Computed values

hafnium oxide (HfO2) (Pca2_1), Hf-site Ti (TiHf), charge +1, spin 1/2, about C1 symmetry, nucleus: O with 3 Hf at 2.05 to 2.16 Å, 2.73 Å from the atom with the most spin by hybrid DFT (HSE06) (remark: a lower, rearranged state exists; the electron may be partly the host's own) → isotropic ¹⁷O hyperfine coupling a -5.50 MHz, axial ¹⁷O hyperfine coupling b (A∥ = a + 2b) -6.10 MHz, quadrupole coupling eQVzz/h of ¹⁷O 1.03 MHz, field-gradient asymmetry η 0.70, net spin on the atom (in its Voronoi cell) 0.034 electrons, net s spin on the atom (in its PAW sphere) 0.001 electrons
AlN (P63mc), cleavage through a sheet of Si on Al sites in the (10-10) plane, wurtzite structure, 1.62 Si per nm² or 1 per 4 primitive cells of the plane, neutral cell, cut between atomic planes 1.79 Å apart, with Al and N outermost on both sides by DFT (r2SCAN) → traction (at a rigid opening of 2.2 Å) 5.26 GPa
[Zr(C2O4)(OH)(H2O)4]+ (solvent: water), pentagonal bipyramidal, singlet, ligand bound by 2 carboxyl O; ligand, in any protonation state: oxalate by ωB97M-V/SMD//B3LYP-D4 with no outer waters → Wiberg bond order from Zr to the ligand's carboxyl O 0.52, Wiberg bond order from Zr to hydroxide 1.11, lowest Wiberg bond order from Zr to water 0.33, highest Wiberg bond order from Zr to water 0.37
a single Al adatom on Ir(111) under 1.5% of biaxial tension by transition-state theory on RPBE with r2SCAN+rVV10's prefactor (remark: not checked against measurements) → rate per path of hopping in the easiest direction (25 °C) 1.5e+08 s⁻¹, rate per path of hopping in the easiest direction (100 °C) 1.2e+09 s⁻¹, rate per path of hopping in the easiest direction (250 °C) 1.3e+10 s⁻¹, rate per path of hopping in the easiest direction (400 °C) 4.9e+10 s⁻¹
theta-alumina, Cl interstitial migration, path: the lowest for long-range travel along one line, charge +1 by DFT (PBEsol) (remark: not checked against measurements) → migration barrier 0.06 eV
NbN (P-6m2), dissolved Sb, rich limits set by the pure elements or spontaneous vacancies, ignoring other compounds by RPBE on r2SCAN geometries (remark: not checked against measurements; this route is in doubt) → equilibrium activation energy of diffusion as an interstitial, from its most stable site (Nb-rich) 11.14 eV, equilibrium activation energy of diffusion as an interstitial, from its most stable site (N-rich) 13.05 eV
Ti(OiPr)4 adsorbed on fluorinated rutile TiO2(110), with 5.2 terminal F and 5.2 bridging F per nm², coverage 0.65 per nm², reacted: split into TiC9H21O3 (on F) and C3H7O (on Ti), 1 Ti-O bond opened by ωB97M-V//r2SCAN+rVV10 (remark: not checked against measurements; depends on the slab's thickness; the surface is metastable, as it has a lower form; other products may be lower) → reactive adsorption energy from the gas (negative if exothermic) -1.79 eV
polar orthorhombic (Pca21) ZrO2 with Ga on 6.25% of the cation sites and compensating vacancies on 1.56% of the O sites, (111) film with εxx = εyy = -1% in the film plane, one Zr30Ga2O63 SQS supercell, homogeneous reversal via space group Pbcm, O atoms traversing the cation planes by DFT (LDA) (remark: not checked against measurements; the polar phase is strongly distorted) → switching barrier 115.6 meV per formula unit, energy of the reversed state relative to the start, with the dopants left in place 8.2 meV per formula unit, spontaneous polarization (half the charge switched along c) 75.6 μC/cm²